DFT results

At the DFT-r2SCAN level, the (100) surface plane of Nb$_{6}$RuPd (Pm-3, no. 200) (terminated by Nb over Nb$_{2}$Ru) shows a work function of 3.90 eV.
At the DFT-r2SCAN level, the (001) surface plane of Er$_{2}$Ni$_{2}$In (Cmmm, no. 65) (terminated by Ni$_{2}$In over 2 Er) shows a work function of 4.38 eV.
According to DFT-r2SCAN, the (001) surface plane of Ca$_{3}$MgPd$_{3}$ (Cmcm, no. 63) (terminated by CaPd over Ca) has a work function of 3.10 eV.
At the DFT-r2SCAN level, the (100) surface plane of CuMnCr$_{4}$Se$_{8}$ (F-43m, no. 216) (terminated by Cu over 2 Se) shows a work function of 5.45 eV.